MACE-MPA-0 (machine-learned potential) run on PdSi2Ti (No. 31), (100)-oriented surface, 7.8 Å thick layer finished: E_surf = 1.34 J/m2
r2SCAN run on AgAl5Cu4 (No. 8), (010)-oriented surface, 8.2 Å thick layer finished: work function φ = 4.72 eV
r2SCAN run on VCl3, Mg substituting for V in a sheet, 25% Mg finished: total spin magnetic moment of the cell = 5 μB, maximum site-projected spin moment = 1.836 μB
PBE0@PBE run on CaMg3O8 (No. 148) finished: computed largest spacing between adjacent energy levels near the Fermi level = 6.489 eV, computed energy gap between occupied and unoccupied states = 6.489 eV